formula  method  remark  reaction energy (each species adsorbed separately) [eV]
the reaction cyclo[CH(SiCl3)CHCHCHCH]* → (Cp)* + SiCl3* on Si-terminated TiSi(210) (axes b < c < a)  r2SCAN+rVV10//rev-vdW-DF2  not checked against measurements  -1.66